Calculated properties

[HSE06 on r²SCAN geometries] silicon carbide (SiC) (No. 216), intrinsic stacking fault (ISF) on (111), normal strain of −3% across the plane (negative = compressive), σ⊥ held at the resulting value and its work included (remark: not checked against measurements): planar fault energy = 31.2 mJ/m²
[HSE06 on r²SCAN geometries] aluminum nitride (AlN) (No. 216), twinned slab bounded by two (111) twin boundaries three interplanar spacings apart, both interfaces combined (remark: not checked against measurements): planar fault energy = -184 mJ/m²